DFT results

compound & symmetry & system & theory & remark & result \\
\hline
Bi2Te3-type In2Te3 & R-3m & Sn_In center, 1-in-14 replacement & r²SCAN+D3(BJ) & - & mean density of states in a window of roughly ±0.4 eV centred on EF 0.305 states/eV per atom \\
Zn2GeSi2O8 & P-1 & neutral O vacancy (site 4 of 4), 26-atom cell & HSE06@PBE & - & calculated largest gap near EF 3.186 eV; calculated HOMO-LUMO energy gap ΔEHL 3.186 eV \\
La2CoAg & P2_1/m & (1 1 0) face, 10.3 Å thick layer & mBEEF & - & calculated E_gap 0.00 eV \\
TiTaCo2 & P4/mmm & (1 1 0) face, 4.0 Å thick layer & DFT (LDA) & doubtful: it includes the strain energy of another functional's geometry & surface energy per unit area 2.74 J/m2 \\
Pd12CuIn3 & P4/mmm & Hg_In center (site 1 of 2), 1-in-6 replacement & DFT (r2SCAN) & - & mean density of states in a window of roughly ±0.4 eV centred on EF 0.775 states/eV per atom \\
CaMn2I6 & P-31m & Se substituting for I, 1 in 18 & vdW-DF-C09 & - & calculated largest gap near EF 0.946 eV; calculated HOMO-LUMO energy gap ΔEHL 0.000 eV \\
Ce2Ru2Al & Cmce & - & SG4 & doubtful: it includes the strain energy of another functional's geometry & E_f -0.39 eV per atom \\
MnFe2Al & I4/mmm & Ni substituting for Al, 1 in 8 & DFT (PBEsol) & doubtful: the moment doesn't fit the electron count, so bands are partly filled on this k-mesh & net spin magnetic moment per cell 2.171 Bohr magnetons; maximum local spin moment 2.155 Bohr magnetons \\
SrAgZn & P-62m & - & DFT (r2SCAN) & - & cell volume per atom 24.7 A^3/atom \\
Sr2FeO3F & I4mm & V_O^{0} center (next to 1 Fe), 28-atom supercell & HSEsol & - & calculated HOMO-LUMO energy gap ΔEHL 1.208 eV; net spin magnetic moment per cell 0.000 Bohr magnetons; maximum local spin moment 4.037 Bohr magnetons \\
ordered Hf0.5Zr1.5AlC & P3m1 & N_C center (next to 6 Zr), 1-in-8 replacement & DFT (PBEsol) & - & substitution energy E_sub -2.20 eV \\
LaPtNi2 & C2/m & V_Ni^{0} center, 36-atom supercell, elemental reference states & r²SCAN+rVV10 & doubtful: it includes the strain energy of another functional's geometry & defect formation energy 1.22 eV \\
ordered In0.5Ga0.5Te0.75S0.25 & Fmm2 & - & MACE-MPA-0 (machine-learned potential) & doubtful: the cell and its end members may not have kept one structure & mixing enthalpy with respect to I4/mcm InGaTe2 and I4/mcm InGaS2 10.50 meV per atom \\
Ti3TaNb & - & (110) film, about 10 Å thick (on the ordered crystal's own axes), with Hf for the outermost Nb & DFT (PBEsol) & - & nearest-neighbor distance averaged over all atoms 2.699 Å; thickness excluding van der Waals radii 8.820 Å; minimum distance d_min from a substitution site to any atom in the rest of the slab 2.781 Å \\
Hf3Sn2S7Se3 & P3m1 & As_Se center (site 3 of 3), 1-in-9 replacement & r²SCAN+rVV10 & doubtful: it includes the strain energy of another functional's geometry & substitution energy E_sub 1.71 eV \\
YbNi2Sn & Pm-3m & - & DFT (PBEsol) & - & E_f -0.26 eV per atom \\
NpPd2Si2 & I4/mmm & - & DFT (r2SCAN) & not the ground state & cell volume per atom 17.3 A^3/atom \\
Li2PbMnCl6 & R-3 & - & DFT (r2SCAN) & - & incompressibility 30 GPa \\
TaAu & - & (101) film, about 12 Å thick ({111} on the underlying cubic axes), with Zr for the outermost Ta & DFT (PBEsol) & - & work function 4.24 eV \\
Pt5Au4 & I4/mmm & - & vdW-DF3-opt2 & doubtful: it includes the strain energy of another functional's geometry & E_f 0.05 eV per atom \\
Cr5P4 & I4/m & Mo_Cr center (12-fold site), 1-in-15 replacement & DFT (PBEsol) & - & cell parameter a 8.754 Å; unit-cell edge length c 2.943 Å; doped-site bond distance d_avg, averaged over the 12 nearest neighbours 2.558 Å; change in average atomic volume 1.700 % \\
Zr2MoN3 & C2/m & - & DFT (PBEsol) & - & cell volume per atom 11.0 A^3/atom \\
Si7C5 & Pm & - & DFT (r2SCAN) & - & mean density of states in a window of roughly ±0.4 eV centred on EF 0.148 states/eV per atom \\
W5Mo & C2/m & - & r²SCAN+SOC & - & mean density of states in a window of roughly ±0.2 eV centred on EF 0.400 states/eV per atom \\